DFT results

| Compound | Symmetry | Functional | Remark | Result |
|---|---|---|---|---|
| V5B2S | #140 | r2SCAN meta-GGA | metallic, and in good metals electrons carry most of the heat | bulk-to-shear modulus ratio 1.31; longitudinal speed of sound 9.14 km/s; transverse sound velocity 5.62 km/s; average elastic wave velocity vm 6.20 km/s; ΘD 840 K; minimum phonon thermal conductivity 2.4 W/mK |
| cesium tungsten fluoride (Cs3WF7) | #127 | HSE06 hybrid DFT | - | calculated band gap 2.1 eV |
| barium nickel antimonide (BaNi4Sb2) | #166 | r2SCAN meta-GGA | - | EFG Vzz (Ba) -7.17 ×10²¹ V/m²; ηQ(Ba) 0.00; size of the Ba NMR quadrupolar coupling CQ 40.9 MHz; position of the highest-frequency peak in the barium NQR spectrum 20.5 MHz; EFG Vzz (Sb) -9.58 ×10²¹ V/m²; ηQ(Sb) 0.00 |
| barium calcium zirconium oxide (BaCaZr2O6) | #65 | r2SCAN meta-GGA | - | enthalpy of formation -3.5 eV/atom |